DFT results

Q: What does SOGGA give for cubic PtS (platinum(II) sulfide) (space group F$\bar{4}$3m)?
A: The DOS within ~0.2 eV of E$_F$ is 0.866 states/eV per atom, the mean Fermi velocity ⟨v$_F$⟩ is 6.167 10⁵ m/s and the energy relative to the P42/mmc phase is 462.0 meV atom⁻¹.

Task: estimate the optB88-vdW result for monoclinic AgCo (space group P2$_1$/m).
Answer: DOS within ~0.2 eV of E$_F$ 0.939 states/eV per atom, mean Fermi velocity ⟨v$_F$⟩ 2.811 10⁵ m/s, spin polarisation near the Fermi level -66.49 % and maximum spin magnetic moment on a single atom 1.669 Bohr magnetons

Task: estimate the WC result for SrFeHgGa2 (space group P4/mmm) (remark: not the ground state; doubtful).
Answer: DOS within ~0.2 eV of E$_F$ 0.450 states/eV per atom

Q: What does r²SCAN give for hexagonal Ag$_3$Cu$_3$La$_2$Sr (space group P$\bar{6}$2m) (+0.8% strain applied along the [11$\bar{2}$0] axis)?
A: The DOS within ~0.2 eV of E$_F$ is 0.623 states/eV per atom, the strain energy per atom is 0.208 meV atom⁻¹ and the stress along the uniaxial loading direction (positive for tension) is 0.307 GPa.

Task: estimate the r²SCAN result for orthorhombic WVZr (space group Imma).
Answer: DOS within ~0.2 eV of E$_F$ 1.197 states/eV per atom

Task: estimate the GGA-PBEsol result for orthorhombic In$_5$P$_2$Sb$_3$ (space group Immm) (applied [100]–[001] shear of +1.12%).
Answer: DOS within ~0.2 eV of E$_F$ 0.514 states/eV per atom, strain energy per atom 0.357 meV atom⁻¹ and shear stress component 0.405 GPa

Q: What does optB86b-vdW give for A15 V3Pd (space group Pm-3n) (remark: doubtful)?
A: The DOS within ~0.2 eV of E$_F$ is 1.678 states/eV per atom.

Q: What does GGA-PBEsol give for hexagonal Ga$_2$GeN (space group P6$_3$/mmc) (9 GPa)?
A: The DOS within ~0.2 eV of E$_F$ is 0.320 states/eV per atom.

Q: What does HSE give for trigonal Zn$_3$Sb$_2$ (trizinc diantimonide) (space group P$\bar{3}$m1)?
A: The DOS within ~0.2 eV of E$_F$ is 0.219 states/eV per atom.

Q: What does LDA give for orthorhombic FeMn$_2$Ge$_3$ (space group Cmmm)?
A: The DOS within ~0.2 eV of E$_F$ is 0.590 states/eV per atom, the spin polarisation near the Fermi level is -18.24 %, the polycrystalline shear modulus in the Voigt-Reuss-Hill approximation is 98.12 GPa, the aggregate Young's modulus Y (VRH) is 248.0 GPa, the maximum spin magnetic moment on a single atom is 1.743 Bohr magnetons and the magnetocrystalline anisotropy energy E$_{MCA}$ (positive favors an easy axis) is -0.056 meV atom⁻¹.

Task: estimate the r2SCAN+D3(BJ) result for monoclinic AgPdBr$_6$ (space group C2/m) ((001) plane strained biaxially by +1%).
Answer: DOS within ~0.2 eV of E$_F$ 0.350 states/eV per atom, strain energy per atom 0.390 meV atom⁻¹ and avg. in-plane stress (+ = tension) 0.260 GPa

Task: estimate the LDA result for tetragonal In$_2$La$_4$O (space group I4/mmm).
Answer: DOS within ~0.2 eV of E$_F$ 0.891 states/eV per atom

Task: estimate the HSE result for tetragonal AlLu$_4$Mg$_3$ (space group P4/mmm) ((001) plane strained biaxially by -1.2%).
Answer: DOS within ~0.2 eV of E$_F$ 0.563 states/eV per atom, strain energy per atom 1.868 meV atom⁻¹ and avg. in-plane stress (+ = tension) -0.689 GPa

Task: estimate the MGGAC result for cubic AuNi$_4$Ti (space group F$\bar{4}$3m) (10 GPa).
Answer: DOS within ~0.2 eV of E$_F$ 0.576 states/eV per atom

Q: What does vdW-DF3-opt2 give for hexagonal SnZnY (space group P6$_3$/mmc)?
A: The DOS within ~0.2 eV of E$_F$ is 0.501 states/eV per atom.

Task: estimate the r²SCAN result for hexagonal Pd$_2$ZrLi (space group P6$_3$/mmc).
Answer: DOS within ~0.2 eV of E$_F$ 0.472 states/eV per atom, polycrystalline shear modulus in the Voigt-Reuss-Hill approximation 42.34 GPa, aggregate Young's modulus Y (VRH) 113.7 GPa, c$_{11}$ 162.8 GPa, c$_{12}$ 88.57 GPa and c$_{13}$ 91.15 GPa

Q: What does WC give for antiperovskite InSc$_3$N (3 GPa)?
A: The DOS within ~0.2 eV of E$_F$ is 0.450 states/eV per atom.

Task: estimate the LDA result for trigonal PbMg$_4$ (space group P$\bar{3}$m1).
Answer: DOS within ~0.2 eV of E$_F$ 0.396 states/eV per atom

Q: What does optPBE-vdW give for hexagonal AlIrLu (space group P$\bar{6}$2m) (at the lattice parameters of UIrAl)?
A: The DOS within ~0.2 eV of E$_F$ is 0.726 states/eV per atom.

Task: estimate the optB86b-vdW result for tetragonal GaFeLa$_2$C (space group P4/mmm) (at the lattice parameters of Sc$_2$FeGaC).
Answer: DOS within ~0.2 eV of E$_F$ 0.789 states/eV per atom and maximum spin magnetic moment on a single atom 0.000 Bohr magnetons

Q: What does r²SCAN give for HfVSb (space group I4/mmm) (+0.5% biaxial strain in the (110) plane)?
A: The DOS within ~0.2 eV of E$_F$ is 0.515 states/eV per atom, the strain energy per atom is 1.023 meV atom⁻¹ and the avg. in-plane stress (+ = tension) is 1.668 GPa.

Task: estimate the TM result for Ru2MoCrN4 (space group P-6m2).
Answer: DOS within ~0.2 eV of E$_F$ 0.835 states/eV per atom

Task: estimate the GGA-PBEsol result for tetragonal Cd$_2$Hg$_2$S$_3$Te (space group P4mm).
Answer: DOS within ~0.2 eV of E$_F$ 0.178 states/eV per atom

Task: estimate the r2SCAN+rVV10 result for Nb3S2 (space group I4/mmm).
Answer: DOS within ~0.2 eV of E$_F$ 0.458 states/eV per atom

Q: What does BLYP give for tetragonal MnCaAs (space group P4/nmm) (4.5 GPa)?
A: The DOS within ~0.2 eV of E$_F$ is 0.657 states/eV per atom, the spin polarisation near the Fermi level is 39.98 % and the maximum spin magnetic moment on a single atom is 2.333 Bohr magnetons.

Q: What does GGA-PBEsol give for rhombohedral Sc$_3$S$_2$ (space group R$\bar{3}$m) ((10$\bar{1}$0) plane strained biaxially by -1.5%)?
A: The DOS within ~0.2 eV of E$_F$ is 0.935 states/eV per atom, the strain energy per atom is 4.651 meV atom⁻¹ and the avg. in-plane stress (+ = tension) is -2.558 GPa.

Task: estimate the optB86b-vdW result for SrO4 (space group C2/c) (remark: doubtful: the average over energy may be far from the value at the Fermi level itself, and can even change the other way).
Answer: DOS within ~0.2 eV of E$_F$ 1.092 states/eV per atom

Task: estimate the WC result for TaMo2B2 (space group P4/mbm).
Answer: DOS within ~0.2 eV of E$_F$ 0.491 states/eV per atom

Task: estimate the GGA-PBEsol result for tetragonal Sn$_5$AuCo$_4$ (space group P4/mmm).
Answer: DOS within ~0.2 eV of E$_F$ 0.816 states/eV per atom, spin polarisation near the Fermi level -42.51 % and maximum spin magnetic moment on a single atom 0.647 Bohr magnetons

Q: What does rMS-RPBEl give for orthorhombic Al$_5$Ir$_4$Ge (space group Cmmm)?
A: The DOS within ~0.2 eV of E$_F$ is 0.518 states/eV per atom.

Q: What does GGA-PBEsol give for orthorhombic Mo$_2$TaBC (space group Pmc2$_1$)?
A: The DOS within ~0.2 eV of E$_F$ is 0.519 states/eV per atom, the polycrystalline shear modulus in the Voigt-Reuss-Hill approximation is 122.3 GPa, the aggregate Young's modulus Y (VRH) is 323.2 GPa, the ν$_H$ is 0.321, the aggregate compressional wave velocity V$_P$ is 6.359 km/s and the transverse wave speed c$_T$ in a polycrystalline solid is 3.263 km/s.

Q: What does r²SCAN give for tetragonal Ni$_7$Mn (space group I4/mmm)?
A: The DOS within ~0.2 eV of E$_F$ is 0.840 states/eV per atom, the spin polarisation near the Fermi level is -69.69 % and the maximum spin magnetic moment on a single atom is 3.541 Bohr magnetons.